Simulation summary

Task: estimate the r2SCAN+rVV10 result for the reaction O-Hf(NEtMe)3* + iPrOH → O-Hf(NEtMe)2(OiPr)* + HNEtMe (co-reactant's ligand exchange; following O-H* + Hf(NEtMe)4 → O-Hf(NEtMe)3* + HNEtMe; the grafted Hf is bonded to one O and one OH of the surface) on low-cristobalite SiO2(101) with 4.9 single silanol groups per square nanometre (1.63 nm² surface cell) (remark: the saddle covers only part of the step).
Answer: TS distance between the Hf and O atoms that become bonded 2.31 Å, TS distance between the H and O atoms that become bonded 2.62 Å, TS distance between the H and N atoms that become bonded 1.27 Å, transition-state interatomic distance of the O–H bond broken in the reaction, smaller of two values 0.98 Å, TS bond length of the longer of the two O–H bonds that are cleaved 1.23 Å and R(Hf-N) in the transition-state geometry, bond broken 2.19 Å

Task: estimate the r2SCAN+rVV10 result for the reaction Hf(MeCp)2Me(OMe) → Hf(MeCp)2(OMe)* + Me* (Hf(MeCp)2Me(OMe) = methoxo(methyl)bis(methylcyclopentadienyl)hafnium) on amorphous Al2O3 with 7.2 OH per nm² (2.22 nm² cell) (remark: one patch of a glass that a learned potential made; the slab has a lower form).
Answer: Hf–O separation at the saddle point for the bond that forms 2.15 Å, C–Al separation at the saddle point for the bond that forms 2.27 Å, Hf–C separation at the saddle point for the bond that breaks 2.60 Å and lower bound on ν_imag of the transition state 79 cm^-1

Task: estimate the r2SCAN+rVV10 result for the reaction Hf(NO3)4 → Hf(NO3)3* + NO3* (with one of the surface's OH pulled off it and onto the Hf) on amorphous Ta2O5 with 4.7 OH per nm² (1.27 nm² cell) (remark: one patch of a glass that a learned potential made; the slab has a lower form).
Answer: Hf–O separation at the saddle point for the bond that forms 1.86 Å, O–Ta separation at the saddle point for the bond that forms 2.24 Å, Hf-O interatomic distance at the TS geometry (shorter of two bonds broken in the reaction) 3.07 Å, hafnium–oxygen distance in the transition state for the longer of the two such bonds broken in the reaction 4.24 Å and lower bound on ν_imag of the transition state 29 cm^-1